DFT results

* NaH2I (space group Pmmn): r2SCAN+rVV10 formation energy -0.69 eV/atom
* Rb2AlH2F3 (space group Cmmm): r2SCAN meta-GGA formation energy -2.22 eV/atom